Simulation summary

## InFe5 [P-3m1, no. 164]
DFT (r2SCAN) results
remark: without LO-TO splitting
ω_max(Γ): 303 1/cm

## ordered In0.25Ga0.25Al0.5N [Pmm2, no. 25]
DFT (PBEsol) results
remark: without LO-TO splitting
ω_max(Γ): 702 1/cm

## RhCs2ClBr5 [I4mm, no. 107]
PET-OMat-S (machine-learned potential) results
remark: without LO-TO splitting
ω_max(Γ): 279 1/cm

## Ga2InP2As [Imm2, no. 44]
DFT (PBEsol) results
remark: without LO-TO splitting
ω_max(Γ): 363 1/cm

## HfTeH2 [R3m]
DFT-LDA results
remark: without LO-TO splitting
ω_max(Γ): 1319 1/cm

## SiSSe [C2/m, no. 12], biaxial ε_∥ = -3%, (001) plane
HSE06+D3 results
remark: without LO-TO splitting
ω_max(Γ): 604 1/cm

## ordered Sn0.5Ge0.2Si0.3 [Imm2, no. 44], biaxial ε_∥ = -1.6%, (100) plane
MACE-MPA-0 (machine-learned potential) results
remark: without LO-TO splitting
ω_max(Γ): 371 1/cm

## vacancy-ordered double perovskite cesium zirconium bromide [Fm-3m, no. 225]
DFT (PBEsol) results
remark: without LO-TO splitting
ω_max(Γ): 225 1/cm

## Cd2RuHf3 [P4/mmm, no. 123]
DFT (PBEsol) results
remark: without LO-TO splitting
ω_max(Γ): 167 1/cm

## SnHf3Ba4O12 [P4/mmm, no. 123]
MACE-MPA-0 (machine-learned potential) results
remark: without LO-TO splitting
ω_max(Γ): 714 1/cm

## CaNaP [F-43m, no. 216]
PET-OMat-S (machine-learned potential) results
remark: without LO-TO splitting
ω_max(Γ): 224 1/cm

## AgYBaSe3 [Cmcm, no. 63]
DFT (PBEsol) results
remark: without LO-TO splitting
ω_max(Γ): 193 1/cm